First-principles data

| formula | system | method | Ba-F distance [angstrom] | Ba–O(hydroxo) bond length [angstrom] | shortest barium–water bond length [angstrom] | longest Ba–O(aqua) distance [angstrom] |
|---|---|---|---|---|---|---|
| water-solvated [BaF(OH)(H2O)7] complex | distorted tricapped trigonal prismatic, singlet | B3LYP-D4/C-PCM with no outer waters | 2.723 | 2.630 | 2.871 | 3.028 |